DFT results

formula & case & theory & remark & closest B-Mo approach [Å] & nearest-neighbor B-B distance (shortest) [Å] & Bader charge of the B solute [e] & dilation normal to the GB plane relative to the clean GB [Å] \\
\hline
B at the Σ7 (321)[-111] symmetric tilt grain boundary in bcc Mo & interstitial, 5.38 solute atoms per nm² & r2SCAN & the solute changed the boundary's structure & 2.22 & 2.73 & -0.89 & 0.24 \\